GeH4 adsorbed on amorphous SiO2 with a methylated surface, used as a model of SiOCH, having 2.8 Si-CH3 and 1.4 OH per square nanometer (1.45 nm² cell, gas at 10 Pa) was studied in transition-state theory on optB88-vdW//r2SCAN+rVV10 (remark: not checked against measurements; one patch of a glass that a learned potential made; the slab may have a lower form), where its log10 θeq of the intact molecule at 250 °C, neglecting reactions equals -6.5.
Within transition-state theory on optB88-vdW//r2SCAN+rVV10, MoO2Cl2 adsorbed on a full inhibitor layer of pyridine (bound by pyridine → C5H4N* + H*; 3.8 per nm²), less one molecule per cell, on clean C54-TiSi2(001) (1.57 nm² cell, gas at 10 Pa) (remark: not checked against measurements; the slab has a lower form; with estimated vibrations) is found to have a log10 θeq of the intact molecule at 400 °C, neglecting reactions of -1.5.
1,3-diisopropylimidazol-2-ylidene adsorbed on amorphous Al2O3 with 7.2 OH per nm² (2.22 nm² cell, gas at 10 Pa) was studied in transition-state theory on ωB97M-V//r2SCAN+rVV10 (remark: not checked against measurements; one patch of a glass that a learned potential made; the slab has a lower form), where its log10 θeq of the intact molecule at 250 °C, neglecting reactions equals 0.0.
SiH2Cl2 adsorbed on bare Ge(100), with buckled dimers (p(2×2)) (1.28 nm² cell, gas at 10 Pa) was studied in transition-state theory on HSE06-D3(BJ)//r2SCAN+rVV10 (remark: not checked against measurements), where its log10 θeq of the intact molecule at 250 °C, neglecting reactions equals -6.2.
Bis(ethylcyclopentadienyl)ruthenium adsorbed on a full inhibitor layer of bis(dimethylamino)dimethylsilane (bound by SiMe2(NMe2)2 + H* → SiC4H12N* + C2H7N; 2.3 per nm²), less one molecule per cell, on hydroxylated monoclinic ZrO2(-111), with 4.5 bridging OH per nm² (1.33 nm² cell, gas at 10 Pa) was studied in transition-state theory on optB88-vdW//r2SCAN+rVV10 (remark: not checked against measurements; with estimated vibrations), where its log10 θeq of the intact molecule at 250 °C, neglecting reactions equals -1.8.
Within transition-state theory on r2SCAN+rVV10, (cyclopentadienyl)trimethoxohafnium adsorbed on O-terminated TiN(111) with 1 ML O on the sites of the next N layer and H on 1/3 of the O atoms (0.93 nm² cell, gas at 10 Pa) (remark: not checked against measurements; crowded by its periodic images) is found to have a log10 θeq of the intact molecule at 250 °C, neglecting reactions of -2.1.
(diisopropylamino)silane adsorbed on a full inhibitor layer of (dimethylamino)trimethylsilane (bound by SiMe3(NMe2) → SiC5H14N* + ½ H2; 2.0 per nm²) on Mo (110), bare (1.54 nm² cell, gas at 10 Pa) was studied in transition-state theory on optB88-vdW//r2SCAN+rVV10 (remark: not checked against measurements; its electronic state is in doubt; with estimated vibrations), where its log10 θeq of the intact molecule at 250 °C, neglecting reactions equals -9.1.
Tetrakis(dimethylamido)hafnium adsorbed on a full inhibitor layer of pivalic acid (bound by tBuCOOH → C5H9O2* + ½ H2; 3.8 per nm²) on Ru (0001), bare (1.57 nm² cell, gas at 10 Pa) was studied in transition-state theory on rev-vdW-DF2//r2SCAN+rVV10 (remark: not checked against measurements; with estimated vibrations), where its log10 θeq of the intact molecule at 250 °C, neglecting reactions equals -10.6.
2,2,6,6-tetramethyl-3,5-heptanedione (enol) adsorbed on bare Cu(111) (1.48 nm² cell, gas at 10 Pa) was studied in transition-state theory on r2SCAN+rVV10, where its log10 θeq of the intact molecule at 250 °C, neglecting reactions equals -3.8.
Tetrakis(dimethylamido)hafnium adsorbed on a full inhibitor layer of trimethoxy(propyl)silane (bound by Si(nPr)(OMe)3 + H* → SiC5H13O2* + CH4O; 2.0 per nm²), less one molecule per cell, on amorphous WO3 with an OH density of 4.1 nm⁻², as a model of native W oxide (1.46 nm² cell, gas at 10 Pa) was studied in transition-state theory on optB88-vdW//r2SCAN+rVV10 (remark: not checked against measurements; one patch of a glass that a learned potential made; with estimated vibrations), where its log10 θeq of the intact molecule at 250 °C, neglecting reactions equals -2.5.
H2O adsorbed on a full inhibitor layer of methanesulfonic acid (bound by MeSO3H + NH2* → CH3SO3* + NH3; 3.4 per nm²) on non-crystalline Si3N4 with 4.3 surface NH2 and 4.3 surface NH per square nanometer (1.16 nm² cell, gas at 10 Pa) was studied in transition-state theory on ωB97M-V//r2SCAN+rVV10 (remark: r2SCAN+rVV10 missed its lab check on layers' densities and losses; one patch of a glass that a learned potential made; the slab has a lower form), where its log10 θeq of the intact molecule at 250 °C, neglecting reactions equals -6.1.
Within transition-state theory on optB88-vdW//r2SCAN+rVV10, (cyclopentadienyl)tris(dimethylamido)hafnium adsorbed on amorphous TiO2 with 4.1 OH per nm² (1.46 nm² cell, gas at 10 Pa) (remark: not checked against measurements; one patch of a glass that a learned potential made; the adsorbed molecule has a nearly broken bond) is found to have a log10 θeq of the intact molecule at 250 °C, neglecting reactions of -1.7.
Within transition-state theory on r2SCAN+rVV10, HfCl4 adsorbed on a full inhibitor layer of dichlorodimethylsilane (bound by SiMe2Cl2 → SiC2H6* + 2 Cl*; 2.0 per nm²) on W (110), bare (1.48 nm² cell, gas at 10 Pa) (remark: not checked against measurements; the inhibitors move aside, over an unknown barrier; with estimated vibrations) is found to have a log10 θeq of the intact molecule at 250 °C, neglecting reactions of -3.7.
Tricarbonyl(trimethylenemethane)ruthenium adsorbed on a full inhibitor layer of (dimethylamino)trimethylsilane (bound by SiMe3(NMe2) + H* → SiC3H9* + C2H7N; 2.8 per nm²), less one molecule per cell, on Cu2O(100) with bridging OH at an areal density of 5.6/nm², standing in for copper's native oxide (1.43 nm² cell, gas at 10 Pa) was studied in transition-state theory on r2SCAN+rVV10 (remark: not checked against measurements; with estimated vibrations), where its log10 θeq of the intact molecule at 250 °C, neglecting reactions equals -7.1.
Within transition-state theory on optB88-vdW//r2SCAN+rVV10, PH3 adsorbed on Si0.5Ge0.5(100)-(2×1), with one H on each dimer atom (1.22 nm² cell, gas at 10 Pa) (remark: not checked against measurements; one random arrangement of the alloy) is found to have a log10 θeq of the intact molecule at 250 °C, neglecting reactions of -8.0.
Within transition-state theory on r2SCAN+rVV10, H2 adsorbed on AlN(0001), with NH2 on three in four of the top Al atoms and NH3 on the rest, carrying the product of N-H* + Mo(NtBu)2(NMe2)2 → N-Mo(NtBu)2(NMe2)* + HNMe2 (1.00 nm² cell, gas at 10 Pa) (remark: not checked against measurements; the polar slab has an unscreened field; the precursor's own reaction is doubtful) is found to have a log10 θeq of the intact molecule at 250 °C, neglecting reactions of -6.4.